First-principles data

1. orthorhombic Al$_5$P$_3$Sb$_2$ (Imm2): PBEsol+D3(BJ) (remark: doubtful: it includes the strain energy of another functional's geometry) enthalpy of formation -0.28 eV atom⁻¹
2. monoclinic Sn$_2$TaS$_4$Se$_2$ (C2/m), free-standing 2D crystal, 1-layer-thick film: rVV10 enthalpy of formation -0.50 eV atom⁻¹
3. cubic AgTa$_3$ (Pm$\bar{3}$n): r2SCAN+SOC (remark: doubtful: it includes the strain energy of another functional's geometry) enthalpy of formation 0.27 eV atom⁻¹
4. monoclinic Ti$_2$Se$_3$ (P2$_1$/m): DFT (r2SCAN) enthalpy of formation -1.36 eV atom⁻¹
5. rhombohedral Al$_8$Mn$_5$: MS-B86bl (remark: doubtful: it includes the strain energy of another functional's geometry) enthalpy of formation -0.13 eV atom⁻¹; vs measured: formation enthalpy = -40.8 kcal/mol (298 K)
6. trigonal PtIrRaO$_6$ (P312): mBEEF (remark: doubtful: it includes the strain energy of another functional's geometry) enthalpy of formation -1.30 eV atom⁻¹
7. orthorhombic PtTaSi (Pnma): optPBE-vdW (remark: doubtful: it includes the strain energy of another functional's geometry) enthalpy of formation -0.61 eV atom⁻¹
8. In5GaSe3S3 (P3m1): r2SCAN+D3(BJ) enthalpy of formation -0.70 eV atom⁻¹
9. Sr3Ga4 (Immm): PET-OMat-S (machine-learned potential) enthalpy of formation -0.44 eV atom⁻¹
10. tetragonal AuCuRu$_4$Sc$_6$ (I4/mmm): DFT (PBEsol) enthalpy of formation -0.59 eV atom⁻¹
11. tetragonal VNbTa$_2$O$_{10}$ (P$\bar{4}$m2): DFT (PBEsol) enthalpy of formation -2.71 eV atom⁻¹
12. monoclinic Zn$_2$Pt$_2$Ti (C2/m): BEEF-vdW (remark: doubtful: it includes the strain energy of another functional's geometry) enthalpy of formation -0.57 eV atom⁻¹